DFT results

amorphous InGaZnO4 of low density (5.53 g/cm³), O atom (neighbours Zn at 2.00 Å (which has 4 O), Zn at 2.04 Å (4 O), In at 2.14 Å (5 O), In at 2.20 Å (4 O); 3.53 Å from the defect) at an O vacancy holding one H (charge 0; as H on metal; the missing O was bonded to 3 In and 1 Zn; nearest metals In at 1.8 Å, Zn at 2.2 Å, In at 2.5 Å, In at 2.7 Å and In at 2.8 Å); LAK on r2SCAN geometries (remark: not checked against measurements; a learned potential made the glass; it may ionize in a larger cell; this form is never the stable one in HSE06); oxygen-17 isotropic hyperfine coupling (HFC): -88.0 MHz; ¹⁷O hyperfine principal value (smallest in magnitude): -75.0 MHz; intermediate-magnitude principal component of the oxygen-17 hyperfine interaction: -75.0 MHz; largest-magnitude principal value of the ¹⁷O hyperfine tensor: -114 MHz
a-In–Ga–Zn–O with cation ratio In:Ga:Zn = 1:1:2, O atom (neighbours Ga at 1.83 Å (which has 3 O), Zn at 1.95 Å (4 O), Zn at 1.97 Å (4 O); 2.77 Å from the defect) at an O vacancy (charge +1; the missing O was bonded to 1 In, 1 Ga and 2 Zn; nearest metals Ga at 1.9 Å, Zn at 1.9 Å, In at 2.1 Å, Zn at 2.4 Å and In at 3.3 Å); LAK on r2SCAN geometries (remark: not checked against measurements; a learned potential made the glass; it may ionize in a larger cell; this form is never the stable one in HSE06); oxygen-17 isotropic hyperfine coupling (HFC): -49.9 MHz; ¹⁷O hyperfine principal value (smallest in magnitude): -38.7 MHz; intermediate-magnitude principal component of the oxygen-17 hyperfine interaction: -39.0 MHz; largest-magnitude principal value of the ¹⁷O hyperfine tensor: -71.8 MHz